First-principles data

amorphous Ga-Zn oxide (Ga:Zn = 5:1), Ga atom (bonded to 5 O and 1 H; to 4 O without the defect; 1.70 Å from the defect) at an O vacancy holding one H (charge -1; as H on metal; the missing O was bonded to 3 Ga; nearest metals Ga at 1.3 Å, Ga at 2.0 Å, Ga at 2.4 Å, Ga at 3.0 Å and Ga at 3.5 Å) | r²SCAN (remark: not checked against measurements; a learned potential made the glass; metals trap two of the electrons, and in HSE06 such forms are almost never as stable as charge +1; without the cell's charged background, about 0.2 eV higher per unit of positive charge; with the core hole its sign may differ) | initial-state Ga 1s core-level shift (CLS) from the mean Ga binding energy in the defect-free film -0.27 eV | initial-state gallium 1s core-electron binding energy minus that of the same atom without the defect -0.40 eV
am-InGaZnO4, Ga atom (bonded to 5 O; 2.54 Å from the defect) at interstitial H (charge +1; as a hydroxyl; nearest metals Zn at 2.5 Å, Ga at 2.5 Å, In at 2.6 Å, Zn at 2.6 Å and In at 2.9 Å) | r²SCAN (remark: not checked against measurements; a learned potential made the glass; includes a lasting rearrangement of the glass; without the cell's charged background, about 0.2 eV higher per unit of positive charge; with the core hole its sign may differ) | initial-state Ga 1s core-level shift (CLS) from the mean Ga binding energy in the defect-free film 0.15 eV | initial-state gallium 1s core-electron binding energy minus that of the same atom without the defect 0.24 eV
a-InGaZnO (In:Ga:Zn = 1:3:6), Ga atom (bonded to 4 O; 3.97 Å from the defect) at interstitial H (charge -1; as H on metal; nearest metals Zn at 1.6 Å, Zn at 1.7 Å, Ga at 2.3 Å, Zn at 2.8 Å and In at 3.1 Å) | r²SCAN (remark: not checked against measurements; a learned potential made the glass; usually not the lowest form at this charge; without the cell's charged background, about 0.2 eV higher per unit of positive charge; with the core hole its sign may differ) | initial-state Ga 1s core-level shift (CLS) from the mean Ga binding energy in the defect-free film -0.15 eV | initial-state gallium 1s core-electron binding energy minus that of the same atom without the defect -0.20 eV
a-InGaZnO (In:Ga:Zn = 5:1:6), Ga atom (with a share of the trapped electrons; neighbours O at 1.85, 1.87 and 1.93 Å; nearest metal In at 2.70 Å; 1.64 Å from the defect) at an O vacancy (charge 0; the missing O was bonded to 2 In, 1 Ga and 1 Zn; nearest metals Ga at 1.6 Å, In at 1.8 Å, Zn at 2.3 Å, In at 2.7 Å and In at 3.5 Å) | r²SCAN (remark: not checked against measurements; a learned potential made the glass; with the core hole its sign may differ) | initial-state Ga 1s core-level shift (CLS) from the mean Ga binding energy in the defect-free film 0.09 eV | initial-state gallium 1s core-electron binding energy minus that of the same atom without the defect 0.05 eV
amorphous Ga-Zn oxide (Ga:Zn = 1:5), Ga atom (bonded to 4 O; 3.69 Å from the defect) at an O vacancy holding two H (charge 0; as two H on metals; the missing O was bonded to 2 Ga and 1 Zn; nearest metals Ga at 1.7 Å, Zn at 1.9 Å, Ga at 2.9 Å, Zn at 3.4 Å and Zn at 3.6 Å) | r²SCAN (remark: not checked against measurements; a learned potential made the glass; includes a lasting rearrangement of the glass; with the core hole its sign may differ) | initial-state Ga 1s core-level shift (CLS) from the mean Ga binding energy in the defect-free film 0.34 eV | initial-state gallium 1s core-electron binding energy minus that of the same atom without the defect 0.19 eV
a-InGaZnO (In:Ga:Zn = 3:1:2), Ga atom (bonded to 4 O; 2.79 Å from the defect) at an O vacancy holding two H (charge 0; as two H on metals; the missing O was bonded to 2 In, 1 Ga and 1 Zn; nearest metals In at 2.1 Å, In at 2.1 Å, Ga at 2.3 Å, Zn at 2.8 Å and Ga at 3.3 Å) | r²SCAN (remark: not checked against measurements; a learned potential made the glass; includes a lasting rearrangement of the glass; with the core hole its sign may differ) | initial-state Ga 1s core-level shift (CLS) from the mean Ga binding energy in the defect-free film 0.16 eV | initial-state gallium 1s core-electron binding energy minus that of the same atom without the defect 0.04 eV
a-InGaZnO (In:Ga:Zn = 2:2:1), Ga atom (bonded to 5 O; 3.92 Å from the defect) at interstitial H (charge -1; as H on metal; nearest metals In at 1.9 Å, In at 2.0 Å, In at 2.8 Å, In at 3.1 Å and In at 3.4 Å) | r²SCAN (remark: not checked against measurements; a learned potential made the glass; usually not the lowest form at this charge; without the cell's charged background, about 0.2 eV higher per unit of positive charge; with the core hole its sign may differ) | initial-state Ga 1s core-level shift (CLS) from the mean Ga binding energy in the defect-free film -0.15 eV | initial-state gallium 1s core-electron binding energy minus that of the same atom without the defect 0.00 eV
a-InGaZnO (In:Ga:Zn = 1:4:1), Ga atom (bonded to 4 O; 2.77 Å from the defect) at interstitial H (charge +1; as a hydroxyl; nearest metals Ga at 2.4 Å, Ga at 2.6 Å, In at 2.6 Å, Ga at 2.8 Å and Ga at 2.9 Å) | r²SCAN (remark: not checked against measurements; a learned potential made the glass; includes a lasting rearrangement of the glass; without the cell's charged background, about 0.2 eV higher per unit of positive charge; with the core hole its sign may differ) | initial-state Ga 1s core-level shift (CLS) from the mean Ga binding energy in the defect-free film 0.66 eV | initial-state gallium 1s core-electron binding energy minus that of the same atom without the defect 0.15 eV
amorphous InGaO_x (In/Ga = 1/1), Ga atom (bonded to 4 O; to 5 O without the defect; 2.32 Å from the defect) at an O vacancy (charge +2; the missing O was bonded to 1 In and 3 Ga; nearest metals In at 2.0 Å, Ga at 2.3 Å, Ga at 2.5 Å, Ga at 2.6 Å and Ga at 2.9 Å) | r²SCAN (remark: not checked against measurements; a learned potential made the glass; without the cell's charged background, about 0.2 eV higher per unit of positive charge; with the core hole its sign may differ) | initial-state Ga 1s core-level shift (CLS) from the mean Ga binding energy in the defect-free film 0.21 eV | initial-state gallium 1s core-electron binding energy minus that of the same atom without the defect 0.10 eV
amorphous InGaO_x (In/Ga = 3/1), Ga atom (neighbours O at 1.80, 1.85 and 1.88 Å; H at 1.58 Å; nearest metal In at 2.99 Å; 1.58 Å from the defect) at an O vacancy holding one H (charge -1; as H on metal; the missing O was bonded to 1 In and 2 Ga; nearest metals Ga at 1.8 Å, In at 2.0 Å, Ga at 2.7 Å, Ga at 3.0 Å and Ga at 3.5 Å) | r²SCAN (remark: not checked against measurements; a learned potential made the glass; it may ionize in a larger cell; metals trap two of the electrons, and in HSE06 such forms are almost never as stable as charge +1; without the cell's charged background, about 0.2 eV higher per unit of positive charge; with the core hole its sign may differ) | initial-state Ga 1s core-level shift (CLS) from the mean Ga binding energy in the defect-free film -0.02 eV | initial-state gallium 1s core-electron binding energy minus that of the same atom without the defect 0.35 eV
a-InGaZnO (In:Ga:Zn = 10:1:1), Ga atom (bonded to 4 O; to 5 O without the defect; 3.60 Å from the defect) at interstitial H (charge -1; as a hydroxyl; nearest metals Ga at 2.4 Å, In at 2.4 Å, Zn at 2.6 Å, In at 2.8 Å and In at 3.1 Å) | r²SCAN (remark: not checked against measurements; a learned potential made the glass; metals trap two of the electrons, and in HSE06 such forms are almost never as stable as charge +1; includes a lasting rearrangement of the glass; without the cell's charged background, about 0.2 eV higher per unit of positive charge; with the core hole its sign may differ) | initial-state Ga 1s core-level shift (CLS) from the mean Ga binding energy in the defect-free film 0.28 eV | initial-state gallium 1s core-electron binding energy minus that of the same atom without the defect 0.40 eV
amorphous In-Ga-Zn oxide (In:Ga:Zn = 5:1:3), Ga atom (bonded to 4 O; 3.49 Å from the defect) at an O vacancy (charge +2; the missing O was bonded to 1 Ga and 2 Zn; nearest metals Zn at 2.4 Å, Zn at 2.5 Å, Ga at 2.7 Å, In at 2.9 Å and Ga at 3.4 Å) | r²SCAN (remark: not checked against measurements; a learned potential made the glass; without the cell's charged background, about 0.2 eV higher per unit of positive charge; with the core hole its sign may differ) | initial-state Ga 1s core-level shift (CLS) from the mean Ga binding energy in the defect-free film 0.17 eV | initial-state gallium 1s core-electron binding energy minus that of the same atom without the defect 0.36 eV
amorphous Ga-Zn oxide (Ga:Zn = 1:1), Ga atom (bonded to 5 O; 3.48 Å from the defect) at an O vacancy holding one H (charge +1; as H on metal; the missing O was bonded to 3 Ga; nearest metals Ga at 1.7 Å, Ga at 2.0 Å, Ga at 2.7 Å, Zn at 3.2 Å and Zn at 3.2 Å) | r²SCAN (remark: not checked against measurements; a learned potential made the glass; without the cell's charged background, about 0.2 eV higher per unit of positive charge; with the core hole its sign may differ) | initial-state Ga 1s core-level shift (CLS) from the mean Ga binding energy in the defect-free film 0.23 eV | initial-state gallium 1s core-electron binding energy minus that of the same atom without the defect -0.04 eV
am-Ga2O3, Ga atom (with a share of the trapped electrons; neighbours O at 1.88, 1.94, 2.04 and 2.07 Å; nearest metal Ga at 2.60 Å; 1.63 Å from the defect) at an O vacancy (charge 0; the missing O was bonded to 3 Ga; nearest metals Ga at 1.4 Å, Ga at 1.6 Å, Ga at 2.1 Å, Ga at 3.0 Å and Ga at 3.4 Å) | r²SCAN (remark: not checked against measurements; a learned potential made the glass; with the core hole its sign may differ) | initial-state Ga 1s core-level shift (CLS) from the mean Ga binding energy in the defect-free film 0.18 eV | initial-state gallium 1s core-electron binding energy minus that of the same atom without the defect 0.30 eV
a-InGaZnO (In:Ga:Zn = 1:3:2), Ga atom (bonded to 4 O; 3.14 Å from the defect) at an O vacancy holding two H (charge 0; as two H on metals; the missing O was bonded to 1 In, 1 Ga and 2 Zn; nearest metals Zn at 1.7 Å, Ga at 1.9 Å, Zn at 2.3 Å, In at 2.4 Å and Zn at 3.5 Å) | r²SCAN (remark: not checked against measurements; a learned potential made the glass; with the core hole its sign may differ) | initial-state Ga 1s core-level shift (CLS) from the mean Ga binding energy in the defect-free film 0.02 eV | initial-state gallium 1s core-electron binding energy minus that of the same atom without the defect 0.04 eV
amorphous Ga-Zn oxide (Ga:Zn = 1:2), Ga atom (bonded to 5 O; 3.88 Å from the defect) at interstitial H (charge -1; as H on metal; nearest metals Zn at 1.7 Å, Zn at 1.7 Å, Zn at 2.6 Å, Ga at 2.6 Å and Zn at 3.4 Å) | r²SCAN (remark: not checked against measurements; a learned potential made the glass; usually not the lowest form at this charge; without the cell's charged background, about 0.2 eV higher per unit of positive charge; with the core hole its sign may differ) | initial-state Ga 1s core-level shift (CLS) from the mean Ga binding energy in the defect-free film 0.42 eV | initial-state gallium 1s core-electron binding energy minus that of the same atom without the defect -0.03 eV